Calculated properties

According to PBEsol+D3, CuAl$_{7}$ [P1] has a density of states within about 0.4 eV of the Fermi energy of 0.355 states/eV per atom.

According to BLYP, Ba$_{\mathrm{Sr}}$ in SrLaPd$_{2}$As$_{2}$ [P$\bar{3}$m1] (1 in 4) (remark: doubtful: it includes the strain energy of another functional's geometry) has a substitution energy of 0.1 eV.

According to r2SCAN, a neutral O interstitial in Cd6SSe5 [P31m] (36-atom cell, from the pure elements) has a defect formation enthalpy ΔH$_{f}$ of 0.1 eV.

According to r2SCAN, Pt$_{2}$Ni$_{2}$GeSi [P4mm] has a density of states within about 0.4 eV of the Fermi energy of 0.189 states/eV per atom.

According to PBEsol, Al3Ga5P4As4 [P-1] (remark: doubtful: the cell and its end members may not have kept one structure) has an energy of mixing ΔE$_{mix}$ (reference states: Al$_{2}$PAs and Ga$_{2}$PAs, both in space group C2/m) of 14.32 meV/atom.

According to HSE06, the (110) facet of LiTaIrAl [F$\bar{4}$3m] (19.4 Å film) (remark: doubtful: it includes the strain energy of another functional's geometry) has a surface energy σ of 2.6 J m-2.

According to vdW-DF-cx, As substituting for S in CdZn3S2Te2 [P-4m2] (1 in 8) has a calculated largest E$_{g}$ near the Fermi energy of 0.983 eV and a calculated gap between the highest occupied and lowest unoccupied levels of 0.000 eV.

According to r2SCAN, the (100) facet of alpha-TiAu (5.0 Å film) has a density of states within about 0.2 eV of the Fermi energy of 1.444 states/eV per atom.

According to MACE-MPA-0 (machine-learned potential), Hf$_{5}$ZrO$_{2}$ [C2] has a mean atomic volume of 17 Å³/atom.

According to HSE06, the (010) facet of Sc$_{6}$Ir$_{5}$Pt [Cmmm] (13.3 Å film) (remark: doubtful: it includes the strain energy of another functional's geometry) has a surface energy σ of 2.2 J m-2.

At the MACE-MPA-0 (machine-learned potential) level, SrAuBi$_{2}$ [P4/nmm] shows a wavenumber of the lowest-lying optical phonon at the Brillouin zone centre (negative if imaginary) of -38.56 cm^-1.

At the PBEsol level, neutral Ti$_{\mathrm{Zr}}$ (4-fold site) in Zr$_{2}$TiN$_{2}$ [C2/m] (30-atom cell) shows a density of states within about 0.4 eV of the Fermi energy of 0.469 states/eV per atom.

At the HSE06 level, Y$_{3}$Ru$_{2}$Al$_{9}$ [Immm] shows a density of states within about 0.4 eV of the Fermi energy of 0.312 states/eV per atom.

According to r2SCAN, Zn$_{\mathrm{In}}$ in Ba$_{9}$In$_{4}$N [P$\bar{1}$] (1 in 8) has a lattice parameter along the a axis of 5.939 angstrom, a b lattice parameter of 10.29 angstrom, a c lattice constant of 10.41 angstrom, a mean dopant–neighbour distance over the 10 closest atoms of 3.851 angstrom and a relative change in mean atomic volume of -0.942 %.

According to LDA, the (11$\bar{2}$0) facet of Ga$_{2}$AlBAs$_{4}$ [R3m] (5.8 Å film) (remark: doubtful: it includes the strain energy of another functional's geometry) has a surface energy σ of 0.7 J m-2.

According to N12, HfMoO4 [I41/amd] has an electron band mass of 0.95 m₀.